We ran DFT (PBEsol) on ordered CuScS1.5Te0.5 (C2) and found that its CBM effective mass is 0.56 m_0. When ordered Hf0.5Zr0.5GeO4 (Cmmm) is calculated with DFT (LDA), the CBM effective mass is 0.37 m_0. When Pb2BiInS5 (Cmc21) is calculated with DFT (r2SCAN) (remark: doubtful), the CBM effective mass is 0.36 m_0. We ran DFT (PBEsol) on Cd4MgBeSe5Te (Cm) and found that its CBM effective mass is 0.11 m_0. We ran hybrid DFT (HSE06) on CaInAlCl2F4 (C2) and found that its CBM effective mass is 1.46 m_0. When YSc2Al2N5 (I4/mmm) is calculated with DFT (r2SCAN), the CBM effective mass is 0.30 m_0. We ran DFT (r2SCAN) on MgAl2Se4 (I-42m) and found that its CBM effective mass is 0.22 m_0. When GaAl4N2P3 (I-4m2) is calculated with hybrid DFT (HSE06), the CBM effective mass is 0.18 m_0.